DFT-HSE06 run on H6VO3F3 (R3m), at 1.5 GPa finished: theoretical band-gap energy = 3.47 eV
DFT-r2SCAN run on CrRuIrGa (R3m), +1% uniaxial strain along [1-100] finished: mean lateral strain ε_lat = -0.248 %